Simulation summary

WC run on Au2ZnCl4 [I-4] finished: directionally averaged hole effective mass (harmonic mean) = 1.898 m0
r2SCAN run on Al2Se2Te [I41md] finished: directionally averaged hole effective mass (harmonic mean) = 1.578 m0
vdW-DF3-opt2 run on PbSn4O9 [C2] finished: directionally averaged hole effective mass (harmonic mean) = 2.161 m0
mBJ run on Cs4Na3LiSe4 [I-42m] finished: directionally averaged hole effective mass (harmonic mean) = 1.492 m0